Computed values

We ran r²SCAN on r²SCAN+rVV10 geometries on an O atom (in C3H9O3Si; bonded to 2 O) of the adsorbed product of the step O-SiMe3* + O3 → O-SiMe2(OOOMe)* (earlier: SiMe3(NMe2) binds at O-H and loses NMe2 as HNMe2) on silanol-terminated SiO2 (α-cristobalite, (101) face) with 4.9 single ≡Si–OH sites per nm² (θ = 0.61 nm⁻²) (remark: the product may have lower forms) and found that its Bader charge of O (ground state) is -0.06 e. When the ligand transfer F* + HI → I* + HF, which hands I to a top Zr atom (originally bonded to 5 F and 3 O) on ZrO2(-111) (monoclinic, fluorinated surface, 18.0 F/nm²) (surface unit cell of 1.33 nm²) is calculated with r²SCAN+rVV10 (remark: the starting site has a lower form; the surface is metastable, as it has a lower form), the zero-point correction to the activation barrier (from the adsorbed state) is 0.08 eV, the zero-point correction to the transition-state energy (relative to the separated reactants) is 0.12 eV, the zero-point correction to the adsorption energy before reaction is 0.04 eV and the zero-point correction to the reaction energy (from the separated reactants to the separated products) is 0.06 eV. We ran PBEsol ΔSCF on r²SCAN+rVV10 geometries on a C atom (in C3H9OSi; bonded to 3 H and Si; one of 2 alike) of reacted SiMe3(OMe) (split into C3H9OSi (on Al and O) and CH3 (on Al)) on clean (0001) face of Al2O3 in the alpha phase (θ = 0.73 nm⁻²) (remark: not checked against measurements; other products may be lower) and found that its core-level C 1s binding-energy shift (relative to C bonded to 3 H and Si in gaseous SiMe3(OMe)) is -0.38 eV. We ran HSE on Fe migration by the interstitial mechanism in β-Ga2O3 in C2/m (path: the lowest for long-range travel along one line, charge +2) (remark: not checked against measurements) and found that its migration barrier is 0.16 eV. When sigma-9 (221)[1-10] symmetric tilt grain boundary in bcc Mo containing P (one solute per 0.89 nm² of boundary area) is calculated with GGA-PBEsol (remark: only its sign in r2SCAN was checked against measurements), the Rice-Wang change in the work of separation per solute atom (negative if embrittling) (solute at its most stable site on either fracture surface) is -0.53 eV. We ran r²SCAN on Hf0.5Zr0.5O2:Ce (Pca2₁, Ce on 6.25% of cation sites) ((001) film, 0% biaxial strain, Hf15Zr15Ce2O64 SQS cell, single domain, axis 1 = long axis, axis 3 ∥ P (fluorite reference)) (remark: not checked against measurements) and found that its elastic constant C44 is 88 GPa, its elastic constant C55 is 82 GPa and its elastic constant C66 is 121 GPa. We ran r²SCAN with spin–orbit coupling + Boltzmann transport with a constant mean free path on Zr2Ni3Si4 in #64 (r2SCAN-optimized geometry with lattice parameters a < c < b) (remark: not checked against measurements) and found that its transverse orbital magnetoresistance Δρ/ρ (averaged over three axes, with field times mean free path at 100 T nm) is 1.9 %, its transverse orbital magnetoresistance Δρ/ρ (averaged over three axes, with field times mean free path at 1000 T nm) is 53 %, its longitudinal orbital magnetoresistance Δρ/ρ (averaged over three axes, with field times mean free path at 100 T nm) is 0.72 % and its longitudinal orbital magnetoresistance Δρ/ρ (averaged over three axes, with field times mean free path at 1000 T nm) is 17 %. We ran r²SCAN+rVV10 on the band of the Si-H stretch of SiH bonded to three Si (the higher in wavenumber of 2 such; 3 modes per cell) at the reacting site after the step Si-H* + SiMe3(NMe2) → Si-SiMe3* + HNMe2 on H-passivated Si(111) surface with one H bonded to each top-layer Si (1.2 nm² supercell) (remark: the product may have lower forms) and found that its harmonic wavenumber (intensity-weighted mean) is 2178 cm-1, its anharmonic wavenumber (Morse estimate) is 2100 cm-1 and its harmonic wavenumber with D in place of H is 1565 cm-1. We ran HSE on a Si atom (bonded to 1 O at 1.67 Å and 3 Si at 2.32 to 2.38 Å; 5.4 Å from the defect's centre; 0.8 Å into the Si from the interface) at interstitial H (charge +1; 1.2 Å into the amorphous SiO2 from the interface) in a stack of SiO2 on (111)-oriented Si (remark: one small model of the interface; a lower structure may be missing) and found that its intrinsic-atomic-orbital (IAO) charge of Si (ground state) is 0.59 e. We ran RPBE//r²SCAN+rVV10 on the etch step (*Ge)GeBr3 → *GeBr + GeBr2(g) (GeBr2 leaving; once the site has reacted with 2 Br2) on (100) germanium with a 2×1 dimer reconstruction and every dimer atom singly Br-terminated (1.28 nm² supercell) (remark: r2SCAN+rVV10 missed its lab check on barriers; includes the strain of a crowded layer; may include the relief of strain in an etched pit; other bonds change too) and found that its reverse barrier (from the adsorbed products) is 1.78 eV. We ran harmonic transition-state theory on rev-vdW-DF2 on the decomposition of adsorbed SiCl3I to adsorbed SiCl2I and adsorbed Cl on silicon-terminated TiSi(210) (indexed with b < c < a) (remark: this method missed its lab check on barriers; DFT didn't follow the whole path) and found that its log10 of the forward rate constant in s⁻¹ (200 °C) is 9.9, its log10 of the forward rate constant in s⁻¹ (300 °C) is 10.3, its log10 of the forward rate constant in s⁻¹ (400 °C) is 10.7, its log10 of the backward rate constant in s⁻¹ (300 °C, per site at unit coverages) is -5.8 and its log10 of the reaction probability per collision from the gas (300 °C) is -0.1. We ran scalar-relativistic LDA on the Na–Cd pair (neutral atoms, isolated) (pair energy minus the sum of the isolated-atom energies, lowest state found) (remark: not checked against measurements) and found that its interaction energy (0.2 Å apart) is 9616.7 eV, its interaction energy (0.25 Å apart) is 5905.8 eV, its interaction energy (0.3 Å apart) is 3878.7 eV, its interaction energy (0.35 Å apart) is 2698.0 eV, its interaction energy (0.4 Å apart) is 1938.3 eV and its interaction energy (0.45 Å apart) is 1402.4 eV. We ran GGA-PBEsol on the asymmetric 52.2° grain boundary (5 -11 3)/(-5 -9 7) (Σ31) in fcc Cu (remark: not checked against measurements) and found that its grain boundary energy is 0.83 J/m². We ran ωB97M-V//ωB97X-D3(BJ) on the gas-phase dissociation Mo(NtBu)H → Mo(NtBu) + H (remark: not checked against measurements; a ground state's spin is unsure) and found that its bond dissociation energy at 0 K is 3.01 eV. When Si–O bond cleavage in Si(OSiH3)2F-OSiH3 (SiO2 cluster model) by two HF molecules in aqueous solution (3 extra explicit H2O, [preassociated etchant] = 1 M, associative mechanism) is calculated with LC-ωPBE-D3(BJ)/SMD//B3LYP-D4 (remark: this method missed its lab check), the Gibbs energy barrier at 25 °C (largest rise from the reactants or any minimum reached first) is 63.5 kJ/mol and the log10 of the Eyring rate per bond in s⁻¹ (25 °C, 1 mol/L of preassociated etchant) is 1.7. We ran optB88-vdW//rev-vdW-DF2 on the reaction CNH* → NH* + C* on Ni(111) (remark: the same calculation in rev-vdW-DF2 missed its lab check) and found that its activation barrier from the adsorbed reactant is 1.62 eV. We ran HSE on a Zn-on-Mg substitution in rock-salt magnesium monoxide (neutral charge state) and found that its distance from Zn to O (the 6 nearest O) is 2.13 Å and its stretching force constant between Zn and O (the 6 nearest O) is 1.5 eV/Å². When polar orthorhombic (Pca21) ZrO2 with Lu on 12.5% of the cation sites and Nb on 12.5% of the cation sites (stress-free, one quasi-random Zr24Lu4Nb4O64 cell, single domain, axis 1 the long one and 3 along the polarization as counted from fluorite) is calculated with LDA (remark: not checked against measurements), the elastic constant C44 is 83 GPa, the elastic constant C55 is 89 GPa and the elastic constant C66 is 127 GPa. When the formation of the ReO2Cl⁺/Cl⁻ ion pair in electron collisions with free ReO2Cl2 molecules is calculated with B2GP-PLYP-D3(BJ)//ωB97X-D3(BJ) (remark: not checked against measurements), the thermochemical threshold energy at 0 K is 9.44 eV. We ran r²SCAN + T-matrix and Boltzmann transport on Mg on In's site in zinc-blende InP in F-43m (charge -1, no free-carrier scattering, 1e20 defects/cm³, 300 K, relaxation-time approximation) (remark: this method missed its lab check on dopants that give free carriers; the defect's scattering is probably a little low; the change in the bonds probably reaches beyond the atoms calculated) and found that its phonon frequency (below which 50% of the heat is carried) is 1.3 THz and its phonon mean free path (below which 50% of the heat is carried) is 500 nm. When an In atom (with a share of the trapped electrons; neighbours O at 2.22, 2.30, 2.31 and 2.42 Å; nearest metal Ga at 2.57 Å; 2.07 Å from the defect) at an O vacancy holding one H (charge -1; as H on metal; the missing O was bonded to 2 In, 1 Ga and 1 Zn; nearest metals Ga at 1.9 Å, Zn at 1.9 Å, In at 2.1 Å, In at 2.3 Å and In at 3.7 Å) in amorphous In-Ga-Zn oxide (In:Ga:Zn = 3:1:2) is calculated with LAK on r²SCAN geometries (remark: such values missed their lab check, which had only other elements; a learned potential made the glass; metals trap two of the electrons, and in HSE06 such forms are almost never as stable as charge +1), the quadrupole coupling C_Q of ¹¹⁵In is -311 MHz and the field-gradient asymmetry η is 0.35. We ran HISS on amorphous InGaZnO4 of low density (4.75 g/cm³) (remark: a learned potential made the glass; larger cells give narrower gaps) and found that its theoretical gap with tail states is 3.47 eV. We ran LAK on r²SCAN geometries on an In atom (bonded to 5 O; 3.45 Å from the defect) at interstitial H (charge -1; as H on metal; nearest metals In at 1.8 Å, Ga at 2.0 Å, Ga at 2.6 Å, Zn at 2.8 Å and In at 3.4 Å) in amorphous In-Ga-Zn oxide (In:Ga:Zn = 5:1:3) (remark: such values missed their lab check, which had only other elements; a learned potential made the glass; usually not the lowest form at this charge; the sign means little, as η is near 1) and found that its quadrupole coupling C_Q of ¹¹⁵In is -147 MHz. When tetragonal ZrO2:Ti (P42/nmc, Ti at 9.38% of cations) (fully relaxed, single Zr29Ti3O64 SQS) is calculated with r²SCAN+rVV10, the density is 5.912 g/cm³.